Calculated properties

- Ba₃Si₂As₄ [C2/c]: r2SCAN+rVV10 and r2SCAN vibrational frequency with the highest IR intensity 341 cm-1, absolute infrared intensity of the most intense band 893 km/mol, total infrared intensity 2795 km/mol, highest polar LO phonon frequency 447 cm-1
- CaBi₂Te₄ [R3̄m]: r2SCAN+rVV10 and r2SCAN vibrational frequency with the highest IR intensity 55 cm-1, absolute infrared intensity of the most intense band 675 km/mol, total infrared intensity 2402 km/mol, highest polar LO phonon frequency 221 cm-1
- Cd3BeTe4 [P-43m]: r2SCAN+rVV10 and r2SCAN vibrational frequency with the highest IR intensity 394 cm-1, absolute infrared intensity of the most intense band 1004 km/mol, total infrared intensity 1652 km/mol, highest polar LO phonon frequency 406 cm-1
- Ba₃Er₂Cu₂PtO₁₀ [C2/m]: r2SCAN and HSE06 vibrational frequency with the highest IR intensity 569 cm-1, absolute infrared intensity of the most intense band 1860 km/mol, total infrared intensity 10914 km/mol, highest polar LO phonon frequency 668 cm-1
- ZnGaAlF₆ [P312]: r2SCAN vibrational frequency with the highest IR intensity 566 cm-1, absolute infrared intensity of the most intense band 817 km/mol, total infrared intensity 2680 km/mol, highest polar LO phonon frequency 645 cm-1
- CsRe(H3PO4)(HPO4)2 [P-1]: r2SCAN and HSE06 vibrational frequency with the highest IR intensity 2854 cm-1, absolute infrared intensity of the most intense band 4746 km/mol, total infrared intensity 29752 km/mol, highest polar LO phonon frequency 3344 cm-1
- CaLaFeSnO₆ [Pc]: r2SCAN+U and HSE06 vibrational frequency with the highest IR intensity 288 cm-1, absolute infrared intensity of the most intense band 940 km/mol, total infrared intensity 9362 km/mol, highest polar LO phonon frequency 693 cm-1
- Ga₂Se₂S [Cc]: r2SCAN vibrational frequency with the highest IR intensity 333 cm-1, absolute infrared intensity of the most intense band 321 km/mol, total infrared intensity 1269 km/mol, highest polar LO phonon frequency 367 cm-1
- BaRu₂O₆ [Pbam]: r2SCAN and HSE06 vibrational frequency with the highest IR intensity 538 cm-1, absolute infrared intensity of the most intense band 7099 km/mol, total infrared intensity 24253 km/mol, highest polar LO phonon frequency 816 cm-1
- barium metatantalate [Pbam]: r2SCAN vibrational frequency with the highest IR intensity 168 cm-1, absolute infrared intensity of the most intense band 3818 km/mol, total infrared intensity 13624 km/mol, highest polar LO phonon frequency 851 cm-1
- RbTbS2 [R-3m]: r2SCAN+rVV10 and r2SCAN vibrational frequency with the highest IR intensity 177 cm-1, absolute infrared intensity of the most intense band 1117 km/mol, total infrared intensity 1394 km/mol, highest polar LO phonon frequency 295 cm-1
- double perovskite Sr₂CeIrO₆: PBEsol+U vibrational frequency with the highest IR intensity 530 cm-1, absolute infrared intensity of the most intense band 2020 km/mol, total infrared intensity 10969 km/mol, highest polar LO phonon frequency 638 cm-1
- GdCuO₃ [Pnma]: r2SCAN and HSE06 vibrational frequency with the highest IR intensity 399 cm-1, absolute infrared intensity of the most intense band 444 km/mol, total infrared intensity 2853 km/mol, highest polar LO phonon frequency 673 cm-1
- ZnVSF₅ [P1̄]: r2SCAN+U and PBEsol+U vibrational frequency with the highest IR intensity 631 cm-1, absolute infrared intensity of the most intense band 665 km/mol, total infrared intensity 2978 km/mol, highest polar LO phonon frequency 694 cm-1
- orthorhombic sodium amide: r2SCAN vibrational frequency with the highest IR intensity 262 cm-1, absolute infrared intensity of the most intense band 131 km/mol, total infrared intensity 649 km/mol, highest polar LO phonon frequency 3449 cm-1
- GaVF₆ [R3̄]: r2SCAN+U and HSE06 vibrational frequency with the highest IR intensity 541 cm-1, absolute infrared intensity of the most intense band 1165 km/mol, total infrared intensity 2828 km/mol, highest polar LO phonon frequency 686 cm-1